When orthorhombic NbW3S8 (Pmm2, #25) is calculated with PBE+D3(BJ), the a is 3.192 Å, the cell length b is 11.97 Å and the c is 5.533 Å. When Al_Si (site 3 of 8) in trigonal SiGe (P3m1, #156) (on 1 of 24 sublattice sites) is calculated with DFT-PBEsol, the a is 3.922 Å, the c is 25.83 Å, the average distance from the impurity site to the 4 nearest atoms is 2.456 Å and the atomic volume change ΔΩ/Ω_0 is 0.447 %.